Simulation summary

crystal  symmetry  theory  remark  ω_max(Γ) [cm-1]
Rh2CoSi  I4/mmm  GGA-PBEsol  without LO-TO splitting  297